DFT results

When Nb2SSe [Cm, monoclinic] (+2% equibiaxial strain in (001), other strain components zero) is calculated with DFT-r2SCAN, the average distance from each atom to its closest neighbor is 2.573 Å, the shortest Se nearest-neighbour distance is 2.586 Å and the maximum first-shell bond length around selenium is 2.751 Å.
We ran DFT-PBEsol on FePdSb [P4/nmm, tetragonal] (90° spiral magnetic order) and found that its average distance from each atom to its closest neighbor is 2.694 Å.
We ran DFT-r2SCAN on InY4Zn3 [R-3m, rhombohedral] (+2% equibiaxial strain in (11-20), other strain components zero) and found that its average distance from each atom to its closest neighbor is 3.094 Å, its shortest Zn nearest-neighbour distance is 3.071 Å and its maximum first-shell bond length around zinc is 3.711 Å.
We ran DFT-PBEsol on PdPtSb2Yb2 [P-4m2, tetragonal] (remark: doubtful) and found that its average distance from each atom to its closest neighbor is 2.818 Å.
When CGe2Si7 [Imm2, orthorhombic] (strained +1.5% in shear between [010] and [100]) is calculated with DFT-r2SCAN, the average distance from each atom to its closest neighbor is 2.260 Å, the shortest Ge nearest-neighbour distance is 2.175 Å and the maximum first-shell bond length around germanium is 2.358 Å.
We ran DFT-r2SCAN on GeSi3Sn2 [P3m1, trigonal] (-3% equibiaxial strain in (0001), other strain components zero) and found that its average distance from each atom to its closest neighbor is 2.428 Å, its shortest Sn nearest-neighbour distance is 2.499 Å and its maximum first-shell bond length around tin is 2.786 Å.
When Fe3Mn3PdPt [P4mm, tetragonal] (at the lattice parameters of Mn3Fe3PtNi) is calculated with DFT-r2SCAN, the average distance from each atom to its closest neighbor is 2.606 Å and the mean distance between the palladium site and the 12 closest atoms is 2.685 Å.
We ran HSE06+D3 on fluorosilane [P2_1/c, monoclinic] (strained +2.25% in shear between [001] and [010]) and found that its average distance from each atom to its closest neighbor is 1.504 Å, its shortest H nearest-neighbour distance is 1.472 Å and its maximum first-shell bond length around hydrogen is 1.475 Å.
When CaIn2Sb [P4/mmm, tetragonal] (at the lattice parameters of CaIn2Bi) is calculated with DFT-r2SCAN, the average distance from each atom to its closest neighbor is 3.268 Å and the mean distance between the antimony site and the 12 closest atoms is 3.425 Å.
We ran DFT-PBEsol on Co2Fe2Mn [Fmm2, orthorhombic] (strained +2.25% in shear between [010] and [001]) and found that its average distance from each atom to its closest neighbor is 2.414 Å, its shortest Mn nearest-neighbour distance is 2.416 Å and its maximum first-shell bond length around manganese is 2.422 Å.
We ran DFT-r2SCAN on MoNb6Pd [I4/mmm, tetragonal] (-1.5% equibiaxial strain in (110), other strain components zero) and found that its average distance from each atom to its closest neighbor is 2.783 Å, its shortest Pd nearest-neighbour distance is 2.783 Å and its maximum first-shell bond length around palladium is 2.783 Å.
We ran HSE06+D3 on CH3F2NOS [P-1] (+2% biaxial strain in the (100) plane, other dimensions held) and found that its average distance from each atom to its closest neighbor is 1.303 Å, its shortest N nearest-neighbour distance is 1.447 Å and its maximum first-shell bond length around nitrogen is 1.456 Å.
When BrCd2I11Pb4 [Pm, monoclinic] (at the lattice parameters of Sr2Pb4I11Br) is calculated with rVV10, the average distance from each atom to its closest neighbor is 3.210 Å and the mean distance between the cadmium site and the 6 closest atoms is 3.098 Å.
When Al2BrClO6 [R3m, rhombohedral] (at the lattice parameters of Tl2O6BrCl) is calculated with DFT-HSE06, the average distance from each atom to its closest neighbor is 1.698 Å and the mean distance between the aluminum site and the 9 closest atoms is 3.044 Å.
We ran DFT-PBEsol on AgCo4 [I4/m, tetragonal] (at the lattice parameters of IrCo4) and found that its average distance from each atom to its closest neighbor is 2.392 Å and its mean distance between the silver site and the 12 closest atoms is 2.523 Å.
When Ga4MnNi [P4/mmm, tetragonal] (at the lattice parameters of MnNiSi4) is calculated with DFT-r2SCAN, the average distance from each atom to its closest neighbor is 2.311 Å and the mean distance between the gallium site and the 5 closest atoms is 2.371 Å.